MgCdSe2 [I-42d] was studied in DD-r2SCANH with spin-orbit coupling, where its DD-r²SCANH direct–fundamental gap difference E_g,dir − E_g equals 0.00 eV. Within DD-r2SCANH with spin-orbit coupling, MgIn2SnN4 [I-4] is found to have a DD-r²SCANH direct–fundamental gap difference E_g,dir − E_g of 0.00 eV. Within DD-r2SCANH with spin-orbit coupling, Ag2HgSiSeS3 [Pc] is found to have a DD-r²SCANH direct–fundamental gap difference E_g,dir − E_g of 0.00 eV. K2TiO3 [Pnma] was studied in DD-r2SCANH, where its DD-r²SCANH direct–fundamental gap difference E_g,dir − E_g equals 0.04 eV. MgMo3S4 [P-1] was studied in DD-r2SCANH with spin-orbit coupling, where its DD-r²SCANH direct–fundamental gap difference E_g,dir − E_g equals 0.13 eV. InAl4Sb5 [Imm2] was studied in DD-r2SCANH with spin-orbit coupling, where its DD-r²SCANH direct–fundamental gap difference E_g,dir − E_g equals 0.23 eV. Sm3ErO6 [R-3] was studied in DD-r2SCANH (remark: 4f levels left out), where its DD-r²SCANH direct–fundamental gap difference E_g,dir − E_g equals 0.00 eV. Within DD-r2SCANH with spin-orbit coupling, MgCd3Se4 [Pmn2_1] is found to have a DD-r²SCANH direct–fundamental gap difference E_g,dir − E_g of 0.00 eV. Within DD-r2SCANH, K2MgF4 [I4/mmm] is found to have a DD-r²SCANH direct–fundamental gap difference E_g,dir − E_g of 0.15 eV. Within DD-r2SCANH with spin-orbit coupling, Ba2CaWO6 [I4/m] is found to have a DD-r²SCANH direct–fundamental gap difference E_g,dir − E_g of 0.02 eV. spinel ZnGa2O4 [Fd-3m] was studied in DD-r2SCANH with spin-orbit coupling, where its DD-r²SCANH direct–fundamental gap difference E_g,dir − E_g equals 0.19 eV. Within DD-r2SCANH with spin-orbit coupling, CaBiO2Cl [P2_1/m] is found to have a DD-r²SCANH direct–fundamental gap difference E_g,dir − E_g of 0.43 eV.